Simulation summary

Formula  System  Theory  Remark  Zinc-67 quadrupolar coupling C_Q [MHz]  Electric-field-gradient (EFG) asymmetry η
amorphous InGaZnO₄ generated with a cooling rate of 3 K/ps  Zn atom (bonded to 4 O at 1.91 to 2.04 Å), pristine structure from quench run 2  r2SCAN  such values missed their lab check; a learned potential made the glass  18.5  0.36